PbBi6O12 in P-1
functional: r²SCAN
formation energy: -1.12 eV per atom